compound & space group & case & method & remark & result \\
\hline
pristine Mo(110) slab & - & band of the skeletal bend at CH bonded to two C and two Mo (mixed with the skeletal bend at C bonded to two C, Mo and N; the higher in wavenumber of 2 such; one mode per cell) at the reacting site after the step aniline → NHPh* + H* (aniline dissociates at a bond to H), cell covering 1.1 square nanometres & r2SCAN+rVV10 & such values missed their lab check in r2SCAN+rVV10; the product may have lower forms & harmonic normal-mode frequency 558 cm⁻¹ \\
loss of one H atom from adsorbed CHCHCCHCHCHCCH to the Rh(100) surface, leaving CHCHCCHCHCHCC* and H* & - & - & rev-vdW-DF2 & this method missed its lab check & activation energy (E$_{a}$) relative to the adsorbed reactant state 0.85 eV \\
gallium zinc oxide (amorphous, 1 Ga per 5 Zn) & - & O atom (bonded to 1 Ga and 3 Zn; 3.30 Å from the defect) at interstitial H (charge -1; as H on metal; nearest metals Zn at 1.6 Å, Ga at 2.6 Å, Zn at 2.7 Å, Zn at 3.0 Å and Ga at 3.0 Å) & r²SCAN & such values missed their lab check; a learned potential made the glass; usually not the lowest form at this charge; includes a lasting rearrangement of the glass & oxygen-17 quadrupolar coupling C_Q 5.35 MHz; asymmetry parameter η of the electric field gradient tensor 0.37 \\
ferroelectric orthorhombic hafnia & - & C-for-O substitution ($\mathrm{C_{O}}$), O site with 4 Hf ligands, mean bond length 2.18 Å, net spin moment 0 μB when the charge is +2 and 1 μB when it is +1, metastable geometry at charge +1 & HSE06 & it has rearranged away from the named sites & ΔQ in the one-dimensional configuration coordinate diagram (+2/+1) 3.46 amu^½ Å; maximum atomic displacement between charge states +2 and +1 0.16 Å \\
α-SiO$_{2}$ (cristobalite) (101) with 4.9 surface Si-CH$_{3}$ moieties per nm² & - & etch step (*O)3Si(CH3) + HCl(g) → (*O)2SiCl(CH3) + *OH (HCl breaking the Si-O back bond), computational cell spanning 1.63 nm² in the surface plane & rev-vdW-DF2//r2SCAN+rVV10 & not checked against measurements & adsorption energy E$_{ads}$ before reaction (negative = exothermic) -0.32 eV; energy change on forming the product from the separated reactants 0.65 eV; energy of reaction from isolated reactants to product at the most favorable site sampled 0.08 eV \\
transition state for C penetration into the W(100) surface & - & carbon coverage 1.2 nm⁻², connecting the most favorable sites at most 2.15 Å and 2.15–4.3 Å beneath the surface & rev-vdW-DF2 & - & largest host-lattice atomic displacement u$_{max}$ 0.36 Å; host-lattice distortion energy E$_{dist}$ 2.12 eV \\
pristine copper (111) substrate & - & C atom (bonded to 3 H and C; one of 3 alike) of intact adsorbed tBuNHNH2, adsorbed at a surface density of 1.14 × 10¹⁴ per cm² & r2SCAN on r2SCAN+rVV10 geometries & - & Bader charge on C in the ground state -0.02 e; difference between the highest and lowest initial-state C 1s shifts of like atoms 0.38 eV \\
a P vacancy with added H near the interface of pseudomorphic In0.5Ga0.5As on InP(001) & - & 2.3 Å into the InP from interface 1 & HISS & one site in one model; one charge is only metastable; the same calculation in HSE06 missed its lab check & 0/-1 trap level above the In$_{0.5}$Ga$_{0.5}$As valence band edge 1.20 eV; 0/-2 trap level above the In$_{0.5}$Ga$_{0.5}$As valence band edge 1.18 eV; -1/-2 trap level above the In$_{0.5}$Ga$_{0.5}$As valence band edge 1.17 eV \\
the reaction Ni(CO)4* → Ni(CO)3* + CO* on Si-terminated NiSi2(111) precovered with 2.6 N(CH3)2 per nm² & - & 1.15 nm² cell & r2SCAN+rVV10//rev-vdW-DF2 & the same calculation in rev-vdW-DF2 missed its lab check on clean surfaces' barriers & energy of the activated complex relative to the reactant in the gas phase 0.25 eV \\
monoclinic zirconium dioxide & P2$_{1}$/c, no. 14 & complex of a F-for-O substitution and a Sc-for-Zr substitution ($\mathrm{F_{O}}$–$\mathrm{Sc_{Zr}}$), ground-state structure at each charge state q & DD-r2SCAN & not checked against measurements & relaxation volume ΔV$_{rel}$ of the +1 charge state, Fermi energy at the valence band edge -0.6 Å3; relaxation volume at charge +1, Fermi level at the bottom of the conduction band -0.3 Å3 \\
substrate-free GeO$_{2}$ film (tetragonal rutile, P42/mnm) with (110) orientation and 6 layers of cations & - & 2 × 1 lateral supercell, no passivation, Al_Ge ×2 and V_O ×1 per 36 Å² cell, dopants in the mid-slab layers & PBEsol on r2SCAN+rVV10 geometries & not checked against measurements & solution energy (taking up corundum and giving off rutile GeO2) 0.703 eV per Al; magnitude of the dopant-induced change in the vacuum potential step across the slab 0.05 eV \\
wurtzite ZnO & P63mc & N on O's site next to S on O's site, charge 0, spin 1/2, about Cs symmetry, nucleus: O with 4 Zn at 1.97 to 1.99 Å, 3.13 Å from the atom with the most spin, mean of 2 alike & DD-PBE0 on HSE06 geometries & - & ¹⁷O isotropic hyperfine coupling constant -9.21 MHz; anisotropic ¹⁷O hyperfine coupling constant b (A∥ = a + 2b) -4.96 MHz; ¹⁷O quadrupole coupling constant -0.21 MHz; atomic spin population (Voronoi partitioning) 0.028 electrons \\